Calculated properties

With rev-vdW-DF2//r2SCAN+rVV10, we obtain for CO adsorbed on bare In0.5Ga0.5As(110) (coverage 0.69 per nm², intact) (remark: the same calculation in r2SCAN+rVV10 missed its lab check; the alloy is an ordered stand-in) an adsorption energy (negative if bound) of -0.34 eV.
Calculations on Si(100)-(2×1) with one OH and one H on each dimer (OH all on the same side of the row) and adsorbed BCl3 (intact molecule, surface coverage 0.85 nm^-2) with RPA+rSE@PBEsol//r2SCAN+rVV10 (remark: not checked against measurements; at best metastable, as a reacted form is lower in r2SCAN+rVV10) yield an adsorption energy (negative if bound) of -1.08 eV.
Calculations on EtOH adsorbed on α-cristobalite SiO2(101) with 4.9 F per nm² (intact molecule, surface coverage 0.61 nm^-2) with r2SCAN+rVV10 (remark: not checked against measurements) yield an adsorption energy (negative if bound) of -0.49 eV.
With r2SCAN+rVV10, we obtain for the F atom adsorbed on H-terminated Ru(0001) (one H per fcc hollow) (adsorbate loading of 0.99 per nm²) (remark: not checked against measurements; at best metastable, as a reacted form is lower in r2SCAN+rVV10) an adsorption energy (negative if bound) of -2.86 eV and an adsorption energy (against half a free F2 molecule) of -2.00 eV.